Simulation summary

formula  symmetry  theory  result
cubic Mn7O8(AsO4)  F-43m  r2SCAN  site magnetic moment (max.) 4.27 μ_B; saturation magnetisation μ_0M_s 1.61 T; magnitude of the spin polarization at the Fermi level 100 %; energetic preference for ferromagnetism over the lowest-lying alternative ordering 12 meV per magnetic atom
monoclinic K2PdF4  C2/m  r2SCAN  magnetization M 0.00 μB/atom
monoclinic NaCo3O6  C2/m  r2SCAN+rVV10  formation enthalpy -1.38 eV/atom
tetragonal CsFeVSe4  I-4  HSE06  E_g (HSE06) 1.45 eV
rhombohedral Mn7MoO12  R3m  r2SCAN  magnetization M 0.00 μB/atom
trigonal CsCrCl2F  P3121  r2SCAN  formation enthalpy -2.09 eV/atom
Hg2BrCl  I4mm  HSE06  computed band-gap energy 2.99 eV
tetragonal Ba2NiF6  I4/mmm  r2SCAN+U  formation enthalpy -3.58 eV/atom
triclinic CuZn(OH)4  P1  r2SCAN+rVV10  magnetization M 0.00 μB/atom
orthorhombic La4O4S3  Amm2  HSE06  computed smallest direct gap 3.34 eV
tetragonal AgSrTeF  P4/nmm  HSE06  computed smallest direct gap 2.22 eV
monoclinic Li3FeN2  P21/m  r2SCAN  formation enthalpy -0.50 eV/atom